First-principles data

CaHfRh (P4/nmm) was studied in r²SCAN, where its reflectivity at 450 nm equals 39 %, its reflectivity at 550 nm equals 44 %, its reflectivity at 633 nm equals 57 % and its reflectivity at 650 nm equals 57 %.
Within r²SCAN, GaRh4Mg2Ge (P4/mmm) is found to have a reflectivity at 450 nm of 47 %, a reflectivity at 550 nm of 49 %, a reflectivity at 633 nm of 51 % and a reflectivity at 650 nm of 52 %.
Au4Mg2ScCa (R-3m) was studied in r²SCAN, where its reflectivity at 450 nm equals 49 %, its reflectivity at 550 nm equals 65 %, its reflectivity at 633 nm equals 74 % and its reflectivity at 650 nm equals 76 %.
AuPtFe2 (P4/mmm) was studied in r²SCAN, where its reflectivity at 450 nm equals 52 %, its reflectivity at 550 nm equals 60 %, its reflectivity at 633 nm equals 64 % and its reflectivity at 650 nm equals 64 %.
LaAu2Zn3 (P6/mmm) was studied in r²SCAN, where its reflectivity at 450 nm equals 51 %, its reflectivity at 550 nm equals 67 %, its reflectivity at 633 nm equals 67 % and its reflectivity at 650 nm equals 68 %.
Within r²SCAN, ZnV2 (Fmmm) is found to have a reflectivity at 450 nm of 52 %, a reflectivity at 550 nm of 52 %, a reflectivity at 633 nm of 53 % and a reflectivity at 650 nm of 53 %.
Within r²SCAN, Co2Sc3Ge7 (Cmmm) is found to have a reflectivity at 450 nm of 57 %, a reflectivity at 550 nm of 56 %, a reflectivity at 633 nm of 58 % and a reflectivity at 650 nm of 58 %.
Ga3Cu2Y3 (Cmcm) was studied in r²SCAN, where its reflectivity at 450 nm equals 39 %, its reflectivity at 550 nm equals 47 %, its reflectivity at 633 nm equals 53 % and its reflectivity at 650 nm equals 54 %.
Within r²SCAN, RhV3 (Cmcm) is found to have a reflectivity at 450 nm of 59 %, a reflectivity at 550 nm of 62 %, a reflectivity at 633 nm of 67 % and a reflectivity at 650 nm of 67 %.
Within r²SCAN, SnAu3Mg2La3 (Amm2) is found to have a reflectivity at 450 nm of 53 %, a reflectivity at 550 nm of 58 %, a reflectivity at 633 nm of 57 % and a reflectivity at 650 nm of 57 %.
Within r2SCAN+rVV10, Ba2BiAs2 (Cmmm) is found to have a reflectivity at 450 nm of 42 %, a reflectivity at 550 nm of 35 %, a reflectivity at 633 nm of 40 % and a reflectivity at 650 nm of 39 %.
Cu2GdGe2 (I4/mmm) was studied in r²SCAN, where its reflectivity at 450 nm equals 48 %, its reflectivity at 550 nm equals 49 %, its reflectivity at 633 nm equals 51 % and its reflectivity at 650 nm equals 51 %.
Within r²SCAN, In3Ag2Sc3 (P-62m) is found to have a reflectivity at 450 nm of 45 %, a reflectivity at 550 nm of 50 %, a reflectivity at 633 nm of 56 % and a reflectivity at 650 nm of 56 %.
Within r²SCAN, OsLaSi (P4/nmm) is found to have a reflectivity at 450 nm of 42 %, a reflectivity at 550 nm of 41 %, a reflectivity at 633 nm of 42 % and a reflectivity at 650 nm of 40 %.
Within r²SCAN, ZnPd7Ba2P3 (I-4m2) is found to have a reflectivity at 450 nm of 48 %, a reflectivity at 550 nm of 46 %, a reflectivity at 633 nm of 48 % and a reflectivity at 650 nm of 47 %.
Within r²SCAN, Ir6Y2B (Fm-3m) is found to have a reflectivity at 450 nm of 55 %, a reflectivity at 550 nm of 45 %, a reflectivity at 633 nm of 47 % and a reflectivity at 650 nm of 48 %.